DFT results

At the PBE level, orthorhombic V4SiB4 (Immm) shows a bulk elastic modulus of 252 GPa.